| formula | symmetry | system | functional | remark | result |
|---|---|---|---|---|---|
| SiCl<sub>3</sub>I_ads → SiCl<sub>2</sub>I_ads + Cl_ads step on the Ru/Si-terminated surface of CsCl-type RuSi(110) | - | - | optB88-vdW//rev-vdW-DF2 | the same calculation in rev-vdW-DF2 missed its lab check; only an estimate, as no saddle converged | forward barrier E<sub>a</sub>,fwd, referenced to the adsorbed reactant 0.17 eV; transition-state energy referenced to the vapor-phase reactant -0.62 eV |
| gaseous PtI2⁺ | - | doublet, cation of: platinum diiodide | ωB97X-D3(BJ) | the ion may have a lower form | zero point energy (ZPE) 0.034 eV |
| reaction Ru(cymene)(chd)* → Ru(cyclo[CH2CHCHCHCHCH])(cymene)* + H* on Ru(0001) precovered with 10.1 H per nm² | - | 1.59 nm² cell, chd: 1,3-cyclohexadiene, cymene: p-cymene | harmonic transition-state theory on RPBE//rev-vdW-DF2 | the search may have missed a lower arrangement of the layer; any barrier to entering the layer is left out; may be too fast, as any rise to the separated fragments isn't counted | log10(reaction probability per collision from the gas) at 300 °C, site blocking by the layer ignored -18.6 |
| Nb in place of Ga at the 180° domain wall on (10-10) in wurtzite GaN | - | the zigzag inversion boundary IDB*, charge +2, one defect per 99 Å² of wall, wall moving held flat | LDA on r2SCAN+rVV10 geometries | not checked against measurements | domain-wall propagation barrier in the absence of the defect, at equal wall area 3.459 eV |
| gas-phase reaction SiHMe(OEt)2 + H2O → SiH(OH)(OEt)2 + CH4 | - | - | transition-state theory on PBE0-D3(BJ) | not checked against measurements; the barrier from the reactants' complex may be much higher | log10 of the pseudo-first-order rate constant in s⁻¹ at 100 Pa of co-reactant and 200 °C -16.2; log10 of the pseudo-first-order rate constant in s⁻¹ at 100 Pa of co-reactant and 300 °C -13.1; log10 of the pseudo-first-order rate constant in s⁻¹ at 100 Pa of co-reactant and 400 °C -11.0 |
| beta-gallium oxide | C2/m, #12 | vacancy-N pair (V<sub>O</sub>–N<sub>O</sub>), lowest formation energy configuration for each q | r²SCAN | not checked against measurements | relaxation volume in charge state -1 with the Fermi level at the valence band maximum 0.9 Å³; relaxation volume for q = -1, E<sub>F</sub> at the CBM -6.3 Å³; strain derivative of the defect formation energy, dE_f/dε, for biaxial tension in the (001) plane, q = -1, E<sub>F</sub> at the VBM 22 meV/%; strain sensitivity of the charged-state formation energy at the VBM, q = -1, uniaxial tensile stress along [100], signed per unit tensile strain -69 meV/% |
| interstitial hydrogen in amorphous InGaZnO<sub>4</sub> | - | charge -1, H coordinated by 2 Zn (1.67 Å, 1.73 Å), nearest-neighbour O of H at 2.47 Å | r²SCAN | a learned potential made the glass; this method's wavenumbers just missed their lab check | highest harmonic vibrational frequency of H 1569 cm-1; q<sub>Bader</sub>(H) -0.43 e |
| magnesium and tin co-doped zinc blende AlN, 12.5 at.% Mg and 12.5 at.% Sn on the cation sublattice | - | fully relaxed, single Al<sub>36</sub>Mg<sub>6</sub>Sn<sub>6</sub>N<sub>48</sub> SQS | r2SCAN+rVV10 | - | mean atomic charge of Al from Bader analysis 2.49 e; mean atomic charge of Sn from Bader analysis 1.98 e; mean atomic charge of Mg from Bader analysis 1.69 e; mean atomic charge of N from Bader analysis -2.33 e |
| a-SiO<sub>2</sub> with an OH site density of 4.1 sites/nm² | - | reaction C4H10O3P* + H2O → BuPO3H2 + OH* at a full inhibitor layer of butylphosphonic acid (bound by BuPO3H2 + OH* → PC4H10O3* + H2O; 3.4 per nm²), A = 1.45 nm² per cell | HSE06-D3(BJ)//r2SCAN+rVV10 | r2SCAN+rVV10 missed its lab check on layers' densities and losses; one patch of a glass that a learned potential made; the saddle covers only part of the step; the slab has a lower form; the top comes before the co-reactant splits | E<sub>a</sub> from the adsorbed state 1.42 eV; E<sub>TS</sub> − E(separated reactants) 0.58 eV |
| silicon (Si) | - | Si-Sn pair (Si<sub>i</sub>–Sn<sub>Si</sub>), spin-polarized, total moment 0 μB at charge state +2 and 1 μB at charge state +1 | HISS | one charge is never the lowest (negative U); the carrier changes its orbital on the way; such barriers missed their lab check, and real ones can be far lower | activation barrier for capture of a hole at charge +1, Marcus model 0.35 eV |
| a-HfO<sub>2</sub> with an OH site density of 6.7 sites/nm² | - | reaction O-H* + HfCp2Cl2 → O-Hf(C5H5)Cl2* + CpH (HfCp2Cl2 = dichlorobis(cyclopentadienyl)hafnium) at a full inhibitor layer of (dimethylamino)trimethylsilane (bound by SiMe3(NMe2) + H* → SiC3H9* + C2H7N; 2.5 per nm²), A = 1.19 nm² per cell | HSE06-D3(BJ)//r2SCAN+rVV10 | not checked against measurements; from a constrained structure, not a true saddle; one patch of a glass that a learned potential made | E<sub>TS</sub> − E(separated reactants) 2.01 eV; E<sub>a</sub> from the adsorbed state 2.96 eV; ΔE<sub>TS</sub>, inhibited minus uninhibited surface, each at its best site 2.84 eV |
| isolated neutral Cr–Rb diatomic system | - | most stable electronic state found, E = 0 for the dissociated atoms | scalar-relativistic ωB97M-V | not checked against measurements | interatomic potential energy U(r) at r = 0.25 Å 9282.8 eV; interatomic potential energy U(r) at r = 0.3 Å 6120.3 eV; interatomic potential energy U(r) at r = 0.35 Å 4171.2 eV; interatomic potential energy U(r) at r = 0.4 Å 2851.1 eV; interatomic potential energy U(r) at r = 0.45 Å 2021.3 eV; interatomic potential energy U(r) at r = 0.5 Å 1483.9 eV |